r2SCAN+rVV10 gives monoclinic I<sub>6</sub>Sc<sub>2</sub>Tl [C2/m, No. 12] an occupied I 5p band center relative to the valence band maximum of -3.79 eV. r2SCAN+rVV10 gives CaLaCuSe3 [Cmcm] an occupied Se 4p band center relative to the valence band maximum of -2.50 eV. r2SCAN+rVV10 predicts that monoclinic ordered Sr<sub>0.5</sub>Ca<sub>1.5</sub>PbTe<sub>3</sub> [C2/m, No. 12] has an occupied Te 5p band center relative to the valence band maximum of -1.51 eV. r2SCAN+rVV10 predicts that C20H13ClS [P-1] has an occupied Cl 3p band center relative to the valence band maximum of -4.01 eV. r2SCAN+rVV10 gives orthorhombic AlBa<sub>2</sub>Te<sub>5</sub>Ti [Cmc2<sub>1</sub>, No. 36] an occupied Te 5s band center relative to the valence band maximum of -10.84 eV, a n(Te 5p) per atom summed over filled states of 4.9 and an occupied Te 5p band center relative to the valence band maximum of -2.36 eV. r2SCAN+rVV10 predicts that UIBr₆ [C2/m, monoclinic] has an occupied Br 4p band center relative to the valence band maximum of -1.81 eV. r2SCAN+rVV10 gives tetragonal Cl<sub>5</sub>Cs<sub>3</sub>I<sub>2</sub>Pb<sub>2</sub> [I4/mmm, No. 139] an occupied I 5p band center relative to the valence band maximum of -1.26 eV, a n(Cl 3p) per atom summed over filled states of 5.6 and an occupied Cl 3p band center relative to the valence band maximum of -2.78 eV. r2SCAN+U+rVV10 gives monoclinic Cl<sub>5</sub>MgMnTl [C2/c, No. 15] an occupied Cl 3p band center relative to the valence band maximum of -2.02 eV. r2SCAN+rVV10 gives triclinic RbS<sub>2</sub>SeSn [P-1, No. 2] an occupied Se 4p band center relative to the valence band maximum of -1.62 eV, a n(S 3p) per atom summed over filled states of 4.6 and an occupied S 3p band center relative to the valence band maximum of -2.48 eV. r2SCAN+U gives monoclinic Br<sub>6</sub>I<sub>2</sub>K<sub>3</sub>U [C2/m, No. 12] an occupied I 5p band center relative to the valence band maximum of -0.24 eV, a n(Br 4p) per atom summed over filled states of 5.3 and an occupied Br 4p band center relative to the valence band maximum of -2.38 eV. r2SCAN+rVV10 gives monoclinic Ga<sub>2</sub>S<sub>2</sub>Te<sub>2</sub>Zn [C2, No. 5] an occupied Te 5s band center relative to the valence band maximum of -10.95 eV, a n(Te 5p) per atom summed over filled states of 4.4, an occupied Te 5p band center relative to the valence band maximum of -2.47 eV, a n(S 3p) per atom summed over filled states of 4.7 and an occupied S 3p band center relative to the valence band maximum of -3.35 eV. r2SCAN+rVV10 gives monoclinic Rb<sub>3</sub>Sc<sub>2</sub>Se<sub>6</sub>Ti [C2/m, No. 12] an occupied Se 4p band center relative to the valence band maximum of -2.95 eV.